Relaxed structures from a DFT study of Mg on Si's site at the Si core of the Frank partial of vacancy type in SiC (P63mc)

They can include metastable forms and reference structures, such as a clean host or a free molecule. Learned potentials proposed many of the starting structures, and made any amorphous part.

The defect in the perfect supercell (C384MgSi383, charge +1, net moment 3 μB), relaxed in r2SCAN:
768
Lattice="15.992 -20.1532 0 15.992 20.1532 0 0 0 12.3107" pbc="T T T"
C 15.992 -18.058 0
Si 17.796 -17.616 0
C 17.78 -15.717 0
Si 15.992 -15.112 0
C 10.66 -13.226 0
C 15.992 -13.224 0
C 21.324 -13.226 0
Si 14.214 -12.592 0
Si 19.549 -12.593 0
C 8.884 -10.702 0
C 14.215 -10.7 0
C 19.546 -10.7 0
Si 10.66 -10.076 0
Si 15.992 -10.076 0
Si 21.324 -10.077 0
C 10.662 -8.189 0
C 15.992 -8.188 0
C 21.323 -8.189 0
Si 7.11 -7.561 0
Si 12.439 -7.557 0
Si 17.769 -7.557 0
Si 23.099 -7.559 0
C 7.111 -5.665 0
C 12.439 -5.663 0
C 17.769 -5.663 0
C 23.099 -5.664 0
Si 5.336 -5.045 0
Si 10.663 -5.04 0
Si 15.992 -5.039 0
Si 21.321 -5.04 0
Si 26.65 -5.044 0
C 5.337 -3.154 0
C 10.664 -3.152 0
C 15.992 -3.151 0
C 21.321 -3.152 0
C 26.651 -3.152 0
Si 3.562 -2.529 0
Si 8.889 -2.521 0
Si 14.216 -2.52 0
Si 19.544 -2.52 0
Si 24.871 -2.522 0
C 29.976 -0.696 0
C 3.564 -0.629 0
C 8.89 -0.626 0
C 14.216 -0.626 0
C 19.544 -0.626 0
C 24.869 -0.626 0
Si 5.346 -0.001 0
Si 10.667 -0.001 0
Si 15.992 -0.002 0
Si 21.319 -0.002 0
Si 26.641 0 0
C 5.336 1.888 0
C 10.664 1.887 0
C 15.992 1.887 0
C 21.321 1.887 0
C 26.65 1.887 0
Si 7.116 2.52 0
Si 12.441 2.518 0
Si 17.768 2.518 0
Si 23.096 2.519 0
Si 28.423 2.523 0
C 7.111 4.414 0
C 12.44 4.413 0
C 17.769 4.412 0
C 23.098 4.413 0
C 28.428 4.416 0
Si 5.336 5.041 0
Si 10.664 5.037 0
Si 15.992 5.036 0
Si 21.321 5.037 0
Si 26.648 5.04 0
C 10.662 6.925 0
C 15.992 6.925 0
C 21.322 6.925 0
Si 8.886 7.557 0
Si 14.216 7.554 0
Si 19.545 7.555 0
Si 24.874 7.558 0
C 14.215 9.45 0
C 19.546 9.45 0
C 8.884 9.451 0
Si 10.661 10.073 0
Si 15.992 10.071 0
Si 21.323 10.072 0
C 10.66 11.962 0
C 15.992 11.961 0
C 21.324 11.961 0
Si 12.436 12.589 0
Si 17.768 12.589 0
C 12.436 14.485 0
C 17.768 14.489 0
Si 15.992 15.11 0
C 15.992 17.029 0
Si 14.18 17.609 0
Mg 15.99 20.106 0
C 15.097 -15.716 1.548
Si 13.316 -15.107 1.542
Si 18.666 -15.107 1.544
C 13.324 -13.222 1.539
C 18.659 -13.222 1.54
Si 11.546 -12.593 1.539
Si 16.881 -12.592 1.539
C 11.549 -10.7 1.539
C 16.881 -10.7 1.539
C 22.211 -10.701 1.539
Si 7.996 -10.079 1.539
Si 13.326 -10.076 1.539
Si 18.658 -10.076 1.539
C 7.997 -8.19 1.539
C 13.327 -8.188 1.539
C 18.657 -8.189 1.539
C 23.987 -8.19 1.539
Si 9.774 -7.558 1.539
Si 15.104 -7.557 1.539
Si 20.434 -7.558 1.539
Si 25.764 -7.561 1.539
C 9.775 -5.664 1.539
C 15.104 -5.663 1.539
C 20.434 -5.664 1.539
C 25.764 -5.665 1.539
Si 7.999 -5.042 1.539
Si 13.328 -5.04 1.539
Si 18.657 -5.04 1.539
Si 23.986 -5.042 1.539
C 2.68 -3.166 1.539
C 8 -3.152 1.539
C 13.328 -3.151 1.539
C 18.657 -3.151 1.539
C 23.986 -3.152 1.539
C 29.31 -3.167 1.55
Si 6.226 -2.522 1.539
Si 11.553 -2.52 1.539
Si 16.88 -2.52 1.539
Si 22.208 -2.521 1.539
Si 27.532 -2.526 1.542
C 6.228 -0.626 1.539
C 11.553 -0.626 1.539
C 16.88 -0.626 1.539
C 22.207 -0.626 1.539
Si 2.705 0.007 1.548
Si 8.006 -0.001 1.538
Si 13.329 -0.002 1.539
Si 18.656 -0.002 1.539
Si 23.981 -0.001 1.54
C 2.674 1.892 1.541
C 8 1.887 1.539
C 13.328 1.887 1.539
C 18.657 1.887 1.539
C 23.985 1.887 1.539
C 29.311 1.893 1.543
Si 4.455 2.524 1.54
Si 9.778 2.519 1.539
Si 15.105 2.518 1.539
Si 20.432 2.518 1.539
Si 25.759 2.52 1.54
C 4.447 4.416 1.54
C 9.775 4.413 1.539
C 15.104 4.412 1.539
C 20.434 4.413 1.539
C 25.763 4.414 1.539
Si 8 5.038 1.539
Si 13.328 5.036 1.539
Si 18.657 5.036 1.539
Si 23.985 5.038 1.539
C 7.997 6.926 1.539
C 13.327 6.925 1.539
C 18.657 6.925 1.539
C 23.987 6.926 1.539
Si 6.221 7.558 1.539
Si 11.551 7.555 1.539
Si 16.881 7.554 1.539
Si 22.21 7.556 1.539
C 16.881 9.45 1.539
C 11.55 9.45 1.539
C 22.211 9.45 1.539
Si 7.997 10.075 1.539
Si 13.327 10.072 1.539
Si 18.658 10.072 1.539
C 13.326 11.962 1.539
C 18.658 11.962 1.538
Si 15.104 12.589 1.538
Si 20.437 12.589 1.539
C 15.103 14.488 1.538
C 20.439 14.484 1.538
Si 13.322 15.099 1.542
Si 18.664 15.099 1.539
Si 15.089 -17.615 1.56
C 27.512 -0.628 1.551
Si 29.288 0.008 1.564
Si 16.898 17.608 1.567
C 1.005 -0.697 1.735
C 15.99 -18.26 3.083
Si 17.772 -17.63 3.08
C 17.769 -15.737 3.078
Si 15.994 -15.106 3.085
C 10.66 -13.226 3.078
C 15.993 -13.222 3.079
C 21.324 -13.226 3.078
Si 14.214 -12.592 3.079
Si 19.549 -12.593 3.08
C 8.884 -10.701 3.078
C 14.215 -10.7 3.078
C 19.547 -10.7 3.078
Si 10.661 -10.077 3.078
Si 15.992 -10.075 3.078
Si 21.324 -10.077 3.078
C 10.662 -8.189 3.078
C 15.992 -8.188 3.078
C 21.323 -8.189 3.078
Si 7.109 -7.56 3.078
Si 12.439 -7.557 3.078
Si 17.769 -7.557 3.078
Si 23.099 -7.559 3.078
C 7.11 -5.665 3.078
C 12.439 -5.664 3.078
C 17.769 -5.663 3.078
C 23.098 -5.664 3.078
Si 5.335 -5.044 3.078
Si 10.664 -5.04 3.078
Si 15.992 -5.039 3.078
Si 21.321 -5.04 3.078
Si 26.649 -5.045 3.079
C 5.337 -3.154 3.078
C 10.664 -3.152 3.078
C 15.992 -3.151 3.078
C 21.321 -3.152 3.078
C 26.648 -3.154 3.08
Si 3.563 -2.526 3.081
Si 8.889 -2.521 3.078
Si 14.216 -2.52 3.077
Si 19.544 -2.52 3.078
Si 24.87 -2.522 3.079
C 3.581 -0.629 3.093
C 8.889 -0.626 3.078
C 14.216 -0.626 3.077
C 19.544 -0.626 3.078
C 24.866 -0.627 3.081
C 30.202 -0.629 3.082
Si 5.354 0.002 3.081
Si 10.667 -0.001 3.078
Si 15.992 -0.002 3.077
Si 21.319 -0.001 3.078
Si 26.636 0.003 3.091
Si 31.973 0.009 3.108
C 5.338 1.889 3.079
C 10.664 1.887 3.078
C 15.992 1.887 3.077
C 21.321 1.887 3.078
C 26.647 1.889 3.081
Si 7.116 2.521 3.078
Si 12.441 2.518 3.078
Si 17.768 2.518 3.077
Si 23.095 2.519 3.078
Si 28.42 2.525 3.084
C 7.111 4.414 3.078
C 12.44 4.413 3.078
C 17.769 4.412 3.078
C 23.098 4.413 3.078
C 28.426 4.417 3.08
Si 5.336 5.04 3.079
Si 10.664 5.037 3.078
Si 15.992 5.036 3.078
Si 21.32 5.037 3.078
Si 26.647 5.041 3.079
C 10.662 6.925 3.078
C 15.992 6.924 3.078
C 21.322 6.925 3.078
Si 8.886 7.556 3.078
Si 14.216 7.554 3.078
Si 19.545 7.555 3.078
Si 24.874 7.558 3.078
C 14.215 9.45 3.078
C 8.884 9.451 3.078
C 19.546 9.45 3.078
Si 10.661 10.072 3.078
Si 15.992 10.071 3.077
Si 21.323 10.073 3.078
C 10.66 11.962 3.078
C 15.992 11.962 3.077
C 21.324 11.962 3.078
Si 12.436 12.588 3.079
Si 17.77 12.589 3.079
C 12.435 14.483 3.081
C 17.769 14.485 3.078
Si 15.99 15.098 3.082
C 15.985 16.986 3.088
Si 14.211 17.624 3.081
Si 15.098 -17.626 4.622
C 15.102 -15.736 4.618
Si 13.323 -15.11 4.618
Si 18.661 -15.113 4.618
C 13.326 -13.225 4.617
C 18.658 -13.226 4.617
Si 11.548 -12.594 4.617
Si 16.883 -12.592 4.618
C 11.55 -10.701 4.616
C 16.881 -10.699 4.617
C 22.212 -10.702 4.617
Si 7.996 -10.078 4.617
Si 13.326 -10.076 4.617
Si 18.658 -10.076 4.617
C 7.997 -8.19 4.617
C 13.327 -8.188 4.616
C 18.657 -8.188 4.616
C 23.987 -8.19 4.616
Si 9.774 -7.559 4.617
Si 15.104 -7.557 4.616
Si 20.434 -7.558 4.616
Si 25.763 -7.561 4.617
C 9.775 -5.664 4.616
C 15.104 -5.663 4.616
C 20.434 -5.664 4.616
C 25.762 -5.666 4.617
Si 7.999 -5.042 4.617
Si 13.328 -5.04 4.616
Si 18.657 -5.04 4.616
Si 23.985 -5.042 4.617
C 2.667 -3.152 4.616
C 8 -3.152 4.617
C 13.328 -3.151 4.616
C 18.657 -3.151 4.616
C 23.985 -3.153 4.617
C 29.315 -3.154 4.618
Si 6.226 -2.523 4.617
Si 11.553 -2.52 4.616
Si 16.88 -2.52 4.616
Si 22.207 -2.521 4.617
Si 27.536 -2.523 4.618
C 0.892 -0.63 4.638
C 6.229 -0.627 4.62
C 11.553 -0.626 4.616
C 16.88 -0.626 4.616
C 22.206 -0.626 4.617
C 27.535 -0.626 4.619
Si 2.672 0 4.62
Si 8.007 0 4.617
Si 13.33 -0.002 4.616
Si 18.655 -0.002 4.616
Si 23.979 0 4.619
Si 29.308 0 4.622
C 2.667 1.887 4.616
C 8 1.887 4.617
C 13.328 1.887 4.616
C 18.656 1.887 4.616
C 23.984 1.888 4.617
C 29.315 1.889 4.617
Si 4.448 2.52 4.617
Si 9.778 2.519 4.617
Si 15.105 2.518 4.616
Si 20.432 2.518 4.616
Si 25.757 2.522 4.619
C 4.444 4.413 4.616
C 9.775 4.413 4.617
C 15.104 4.412 4.616
C 20.433 4.413 4.616
C 25.762 4.415 4.617
Si 8 5.038 4.617
Si 13.328 5.036 4.616
Si 18.656 5.036 4.616
Si 23.984 5.039 4.617
C 7.997 6.926 4.617
C 13.327 6.924 4.616
C 18.657 6.925 4.616
C 23.987 6.926 4.617
Si 6.222 7.558 4.617
Si 11.551 7.555 4.616
Si 16.88 7.554 4.616
Si 22.209 7.556 4.617
C 11.55 9.45 4.616
C 16.881 9.45 4.616
C 22.211 9.451 4.617
Si 7.996 10.074 4.617
Si 13.326 10.071 4.617
Si 18.658 10.072 4.617
C 13.326 11.96 4.617
C 18.658 11.962 4.617
Si 15.102 12.587 4.617
Si 20.435 12.592 4.617
C 15.1 14.483 4.619
C 20.435 14.488 4.616
Si 13.323 15.107 4.618
Si 18.659 15.108 4.617
Si 16.881 17.626 4.621
C 15.989 -18.263 6.155
Si 17.77 -17.633 6.155
C 17.769 -15.739 6.155
Si 15.993 -15.111 6.155
C 10.66 -13.226 6.155
C 15.993 -13.225 6.155
C 21.324 -13.227 6.155
Si 14.215 -12.593 6.155
Si 19.548 -12.594 6.155
C 8.884 -10.701 6.155
C 14.215 -10.7 6.155
C 19.546 -10.701 6.155
Si 10.661 -10.077 6.155
Si 15.992 -10.075 6.155
Si 21.323 -10.077 6.155
C 10.662 -8.189 6.155
C 15.992 -8.188 6.155
C 21.322 -8.189 6.155
Si 7.109 -7.56 6.155
Si 12.439 -7.557 6.155
Si 17.769 -7.557 6.155
Si 23.099 -7.559 6.155
C 7.109 -5.664 6.155
C 12.439 -5.664 6.155
C 17.769 -5.663 6.155
C 23.098 -5.665 6.155
Si 5.333 -5.043 6.155
Si 10.664 -5.04 6.155
Si 15.992 -5.039 6.155
Si 21.321 -5.041 6.155
Si 26.65 -5.043 6.155
C 5.333 -3.152 6.155
C 10.664 -3.152 6.155
C 15.992 -3.151 6.155
C 21.32 -3.152 6.155
C 26.649 -3.153 6.155
Si 3.558 -2.523 6.155
Si 8.89 -2.521 6.155
Si 14.216 -2.52 6.155
Si 19.543 -2.52 6.155
Si 24.871 -2.521 6.155
C 3.561 -0.627 6.155
C 8.891 -0.626 6.155
C 14.216 -0.626 6.155
C 19.543 -0.626 6.155
C 24.871 -0.626 6.155
C 30.202 -0.626 6.155
Si 5.34 0 6.155
Si 10.668 -0.001 6.155
Si 15.992 -0.002 6.155
Si 21.317 -0.001 6.155
Si 26.645 0 6.155
Si 31.971 0.006 6.155
C 5.334 1.887 6.155
C 10.665 1.887 6.155
C 15.992 1.887 6.155
C 21.32 1.887 6.155
C 26.649 1.888 6.155
Si 7.113 2.52 6.155
Si 12.442 2.518 6.155
Si 17.768 2.518 6.155
Si 23.094 2.52 6.155
Si 28.423 2.522 6.155
C 7.11 4.413 6.155
C 12.44 4.413 6.155
C 17.769 4.412 6.155
C 23.097 4.414 6.155
C 28.428 4.415 6.155
Si 5.334 5.038 6.155
Si 10.664 5.037 6.155
Si 15.992 5.036 6.155
Si 21.32 5.037 6.155
Si 26.649 5.04 6.155
C 10.662 6.925 6.155
C 15.992 6.924 6.155
C 21.322 6.925 6.155
Si 8.886 7.557 6.155
Si 14.216 7.554 6.155
Si 19.545 7.555 6.155
Si 24.874 7.558 6.155
C 14.215 9.449 6.155
C 8.885 9.451 6.155
C 19.546 9.45 6.155
Si 10.661 10.073 6.155
Si 15.992 10.071 6.155
Si 21.323 10.073 6.155
C 10.66 11.962 6.155
C 15.992 11.96 6.155
C 21.323 11.963 6.155
Si 12.436 12.59 6.155
Si 17.769 12.59 6.155
C 12.435 14.486 6.155
C 17.769 14.487 6.155
Si 15.991 15.105 6.155
C 15.989 16.997 6.155
Si 14.212 17.629 6.155
Si 15.098 -17.626 7.689
C 15.102 -15.736 7.692
Si 13.323 -15.11 7.693
Si 18.661 -15.113 7.692
C 13.326 -13.225 7.694
C 18.658 -13.226 7.694
Si 11.548 -12.594 7.694
Si 16.883 -12.592 7.692
C 11.55 -10.701 7.694
C 16.881 -10.699 7.694
C 22.212 -10.702 7.694
Si 7.996 -10.078 7.694
Si 13.326 -10.076 7.694
Si 18.658 -10.076 7.694
C 7.997 -8.19 7.694
C 13.327 -8.188 7.694
C 18.657 -8.188 7.694
C 23.987 -8.19 7.694
Si 9.774 -7.558 7.694
Si 15.104 -7.557 7.694
Si 20.434 -7.558 7.694
Si 25.763 -7.561 7.694
C 9.775 -5.664 7.694
C 15.104 -5.663 7.694
C 20.434 -5.664 7.694
C 25.762 -5.666 7.693
Si 7.999 -5.042 7.694
Si 13.328 -5.04 7.694
Si 18.657 -5.04 7.694
Si 23.985 -5.042 7.694
C 2.667 -3.152 7.694
C 8 -3.152 7.694
C 13.328 -3.151 7.694
C 18.657 -3.151 7.694
C 23.984 -3.153 7.693
C 29.315 -3.154 7.692
Si 6.226 -2.523 7.693
Si 11.553 -2.52 7.694
Si 16.88 -2.52 7.694
Si 22.207 -2.521 7.694
Si 27.536 -2.523 7.693
C 0.892 -0.63 7.672
C 6.229 -0.627 7.691
C 11.553 -0.626 7.694
C 16.88 -0.626 7.694
C 22.206 -0.626 7.693
C 27.536 -0.626 7.692
Si 2.672 0 7.691
Si 8.007 0 7.693
Si 13.33 -0.002 7.694
Si 18.655 -0.002 7.694
Si 23.979 0 7.691
Si 29.308 0 7.689
C 2.667 1.887 7.694
C 8 1.887 7.693
C 13.328 1.887 7.694
C 18.656 1.887 7.694
C 23.984 1.888 7.693
C 29.315 1.889 7.693
Si 4.448 2.52 7.693
Si 9.778 2.519 7.694
Si 15.105 2.518 7.694
Si 20.431 2.518 7.694
Si 25.757 2.522 7.692
C 4.444 4.413 7.694
C 9.775 4.413 7.694
C 15.104 4.412 7.694
C 20.433 4.413 7.694
C 25.762 4.415 7.693
Si 8 5.038 7.693
Si 13.328 5.036 7.694
Si 18.656 5.036 7.694
Si 23.984 5.039 7.694
C 7.997 6.926 7.694
C 13.327 6.925 7.694
C 18.657 6.925 7.694
C 23.987 6.926 7.694
Si 6.222 7.558 7.693
Si 11.551 7.555 7.694
Si 16.88 7.554 7.694
Si 22.209 7.556 7.694
C 11.55 9.45 7.694
C 16.881 9.45 7.694
C 22.211 9.451 7.694
Si 7.996 10.074 7.694
Si 13.326 10.071 7.694
Si 18.658 10.072 7.694
C 13.326 11.96 7.693
C 18.658 11.962 7.694
Si 15.102 12.587 7.693
Si 20.435 12.592 7.694
C 15.1 14.483 7.692
C 20.435 14.488 7.694
Si 13.323 15.107 7.692
Si 18.659 15.108 7.694
Si 16.882 17.626 7.689
C 15.99 -18.26 9.227
Si 17.772 -17.63 9.23
C 17.769 -15.737 9.233
Si 15.994 -15.106 9.225
C 10.66 -13.226 9.233
C 15.993 -13.222 9.232
C 21.324 -13.227 9.232
Si 14.214 -12.592 9.232
Si 19.549 -12.593 9.231
C 8.884 -10.701 9.233
C 14.215 -10.7 9.233
C 19.547 -10.7 9.232
Si 10.661 -10.077 9.232
Si 15.992 -10.075 9.232
Si 21.324 -10.077 9.233
C 10.662 -8.189 9.233
C 15.992 -8.188 9.233
C 21.323 -8.189 9.233
Si 7.109 -7.56 9.233
Si 12.439 -7.557 9.233
Si 17.769 -7.557 9.233
Si 23.099 -7.559 9.233
C 7.11 -5.665 9.233
C 12.439 -5.664 9.233
C 17.769 -5.663 9.233
C 23.098 -5.664 9.233
Si 5.335 -5.044 9.232
Si 10.664 -5.04 9.233
Si 15.992 -5.039 9.233
Si 21.321 -5.04 9.233
Si 26.649 -5.045 9.232
C 5.337 -3.154 9.232
C 10.664 -3.152 9.233
C 15.992 -3.151 9.233
C 21.321 -3.152 9.233
C 26.648 -3.154 9.23
Si 3.563 -2.526 9.229
Si 8.889 -2.521 9.233
Si 14.216 -2.52 9.233
Si 19.544 -2.52 9.233
Si 24.87 -2.522 9.232
C 3.582 -0.629 9.217
C 8.889 -0.626 9.233
C 14.216 -0.626 9.233
C 19.544 -0.626 9.233
C 24.866 -0.627 9.23
C 30.202 -0.629 9.228
Si 5.354 0.002 9.23
Si 10.667 -0.001 9.233
Si 15.992 -0.002 9.233
Si 21.319 -0.001 9.233
Si 26.635 0.003 9.22
Si 31.974 0.008 9.202
C 5.338 1.889 9.232
C 10.664 1.887 9.233
C 15.992 1.887 9.233
C 21.321 1.887 9.233
C 26.647 1.889 9.23
Si 7.116 2.521 9.232
Si 12.441 2.518 9.233
Si 17.768 2.518 9.233
Si 23.095 2.519 9.233
Si 28.42 2.525 9.227
C 7.111 4.414 9.232
C 12.44 4.413 9.233
C 17.769 4.412 9.233
C 23.098 4.413 9.233
C 28.426 4.416 9.231
Si 5.336 5.04 9.231
Si 10.664 5.037 9.233
Si 15.992 5.036 9.233
Si 21.32 5.037 9.233
Si 26.647 5.04 9.232
C 10.662 6.925 9.233
C 15.992 6.924 9.233
C 21.322 6.925 9.233
Si 8.886 7.556 9.233
Si 14.216 7.554 9.233
Si 19.545 7.555 9.233
Si 24.874 7.558 9.233
C 14.215 9.45 9.233
C 8.884 9.451 9.233
C 19.546 9.45 9.233
Si 10.661 10.072 9.233
Si 15.992 10.071 9.233
Si 21.323 10.073 9.232
C 10.66 11.962 9.233
C 15.992 11.962 9.233
C 21.324 11.962 9.232
Si 12.436 12.588 9.232
Si 17.77 12.589 9.232
C 12.435 14.483 9.23
C 17.769 14.485 9.232
Si 15.99 15.099 9.229
C 15.985 16.986 9.223
Si 14.211 17.624 9.229
C 1.005 -0.696 10.576
Si 29.288 0.008 10.747
Si 16.898 17.608 10.743
Si 15.089 -17.615 10.75
C 15.097 -15.716 10.763
Si 13.316 -15.106 10.769
Si 18.666 -15.107 10.766
C 13.324 -13.222 10.771
C 18.659 -13.222 10.771
Si 11.546 -12.593 10.771
Si 16.881 -12.592 10.771
C 11.549 -10.7 10.772
C 16.881 -10.7 10.771
C 22.212 -10.701 10.772
Si 7.996 -10.079 10.771
Si 13.326 -10.076 10.771
Si 18.658 -10.076 10.771
C 7.997 -8.19 10.771
C 13.327 -8.188 10.772
C 18.657 -8.189 10.772
C 23.988 -8.19 10.772
Si 9.774 -7.559 10.771
Si 15.104 -7.557 10.772
Si 20.434 -7.558 10.772
Si 25.764 -7.561 10.772
C 9.775 -5.664 10.772
C 15.104 -5.663 10.772
C 20.434 -5.664 10.772
C 25.764 -5.665 10.772
Si 7.999 -5.042 10.771
Si 13.328 -5.04 10.772
Si 18.657 -5.04 10.772
Si 23.986 -5.042 10.772
C 2.68 -3.166 10.771
C 8 -3.152 10.771
C 13.328 -3.151 10.772
C 18.657 -3.152 10.772
C 23.986 -3.152 10.771
C 29.31 -3.167 10.761
Si 6.226 -2.522 10.771
Si 11.553 -2.52 10.772
Si 16.88 -2.52 10.772
Si 22.207 -2.521 10.772
Si 27.532 -2.526 10.768
C 6.228 -0.626 10.771
C 11.553 -0.626 10.772
C 16.88 -0.626 10.772
C 22.207 -0.626 10.772
C 27.512 -0.628 10.759
Si 2.704 0.007 10.761
Si 8.006 -0.001 10.772
Si 13.329 -0.002 10.772
Si 18.656 -0.002 10.772
Si 23.981 -0.001 10.771
C 2.674 1.892 10.769
C 8 1.887 10.771
C 13.328 1.887 10.772
C 18.657 1.887 10.772
C 23.985 1.887 10.771
C 29.311 1.893 10.767
Si 4.455 2.524 10.77
Si 9.778 2.519 10.772
Si 15.105 2.518 10.772
Si 20.432 2.518 10.772
Si 25.759 2.52 10.771
C 4.447 4.416 10.77
C 9.775 4.413 10.772
C 15.104 4.412 10.772
C 20.434 4.413 10.772
C 25.763 4.414 10.771
Si 8 5.038 10.771
Si 13.328 5.036 10.772
Si 18.657 5.036 10.772
Si 23.985 5.038 10.772
C 7.997 6.926 10.772
C 13.327 6.925 10.772
C 18.657 6.925 10.772
C 23.987 6.926 10.772
Si 6.221 7.558 10.771
Si 11.551 7.555 10.772
Si 16.881 7.554 10.772
Si 22.21 7.556 10.771
C 16.881 9.45 10.772
C 11.55 9.45 10.772
C 22.211 9.45 10.771
Si 7.997 10.075 10.772
Si 13.327 10.072 10.772
Si 18.658 10.072 10.772
C 13.326 11.962 10.771
C 18.658 11.962 10.772
Si 15.104 12.589 10.773
Si 20.437 12.589 10.772
C 15.103 14.488 10.772
C 20.439 14.484 10.772
Si 13.322 15.099 10.768
Si 18.664 15.099 10.771
